{"compound": "O₂ScY", "space_group": "R3̄m, rhombohedral", "system": "scandium-site bismuth, 1/7 substitution", "method": "r2SCAN", "remark": "doubtful: the run may have ended in a false, metastable or unconverged electronic or spin state", "substitution energy [eV]": 1.1}
{"compound": "HgZnS2", "space_group": "Pna21", "method": "HSE06", "unit-cell parameter a [Å]": 6.912, "b lattice parameter [Å]": 8.020, "lattice parameter c [Å]": 6.559, "density ρ [g cm⁻³]": 6.030, "average nearest-neighbor distance [Å]": 2.402, "min. internuclear distance [Å]": 2.348}